Calculations on a Ga atom (with a share of the trapped electrons; neighbours O at 1.84, 1.88 and 1.89 Å; nearest metal Zn at 2.56 Å; 1.67 Å from the defect) at an O vacancy holding one H (charge -1; as H on metal; the missing O was bonded to 1 Ga and 2 Zn; nearest metals Zn at 1.3 Å, Zn at 1.6 Å, Ga at 1.7 Å, In at 3.1 Å and Zn at 3.5 Å) in a-InGaZnO4 at a low density of 5.24 g/cm³ with r²SCAN (remark: not checked against measurements; a learned potential made the glass; metals trap two of the electrons, and in HSE06 such forms are almost never as stable as charge +1; without the cell's charged background, about 0.2 eV higher per unit of positive charge; with the core hole its sign may differ) yield a Ga 1s BE shift (initial state only) vs. mean Ga BE of the defect-free film of -0.28 eV and an initial-state gallium 1s core-electron binding energy minus that of the same atom without the defect of 0.46 eV.